Simulation summary

With PET-OMAD-S (machine-learned potential), we obtain for Cu4Te4Zr (space group I-42m, tetragonal) (at the lattice parameters of Cu4TiTe4) a lowest optical phonon at the zone centre (negative if imaginary) of 53.32 cm⁻¹.
Calculations on Ti2PdAl8 (space group P4/mmm) with SevenNet-0 (machine-learned potential) yield a lowest optical phonon at the zone centre (negative if imaginary) of 69.69 cm⁻¹.
With DFT-PBEsol, we obtain for MgScZr (space group I4mm) a lowest optical phonon at the zone centre (negative if imaginary) of 181.0 cm⁻¹, a resistivity from phonons at 300 K (in the basal plane) of 36.04 μΩ cm, a resistivity from phonons at 300 K (along c) of 44.67 μΩ cm, an electron-phonon coupling constant λ of 0.336 and an electrons' mean free path at 300 K of 6.189 nm.
With DFT-PBEsol, we obtain for O4SnZn2 (space group Cmmm, orthorhombic) a lowest optical phonon at the zone centre (negative if imaginary) of 72.24 cm⁻¹.
With PET-OMat-S+D3(BJ) (machine-learned potential), we obtain for LiRbSe (space group P-6m2, hexagonal) a lowest optical phonon at the zone centre (negative if imaginary) of 87.85 cm⁻¹, a mean lattice thermal conductivity at 300 K of 2.913 W/(m K), a lattice thermal conductivity across the c axis at 300 K of 3.244 W/(m K), a lattice thermal conductivity along the c axis at 300 K of 2.251 W/(m K) and a mean lattice thermal conductivity at 300 K with a single isotope of each element of 3.035 W/(m K).
Calculations on PNO (space group I212121) (-1.6% uniaxial strain along [100]) with DFT (r2SCAN) yield a lowest optical phonon at the zone centre (negative if imaginary) of 234.5 cm⁻¹, a mean electronic relative permittivity of 3.067 and a long-wavelength refractive index (mean over directions) of 1.751.
Calculations on CsNbRb2Se3Te (space group Cm, monoclinic) (uniaxially strained by +2% along [010]) with DFT (r2SCAN) yield a lowest optical phonon at the zone centre (negative if imaginary) of 28.09 cm⁻¹.
With DFT (LDA), we obtain for CsCl-type CoSi (space group Pm-3m, cubic) (uniaxial [001] strain of +1%, laterally clamped) a lowest optical phonon at the zone centre (negative if imaginary) of 273.1 cm⁻¹.